Crystal; Case; Theory; Remark; Co 2p3/2 core-level shift with respect to the substrate line [eV]
adsorbate-free (111) surface of CoSi₂ with Si/Co/Si as its top three atomic layers; "surface Co atom (bonded to 7 Si, and to C of the adsorbate; 0.5 Å below the adsorbate-free surface's top heavy atom) beside reacted HCOOH (split into OH (on Si) and CHO (on Co and Si)), adsorbed at a surface density of 0.91 × 10¹⁴ per cm²"; RPBE ΔSCF on r²SCAN+rVV10 geometries; "its lab check passed, but had no case like this; other products may be lower"; 0.39
clean Co(0001) surface; "surface Co atom (bonded to 9 Co, and to 2 C of the adsorbate; 0.2 Å above the adsorbate-free surface's top heavy atom) beside reacted AlEt3 (split into C4H10Al (on Co) and C2H5 (on Co)), adsorbed at a surface density of 1.19 × 10¹⁴ per cm²"; PBEsol ΔSCF on r²SCAN+rVV10 geometries; "its lab check passed, but had no case like this; other products may be lower; about the mean of a spin-split line"; -0.14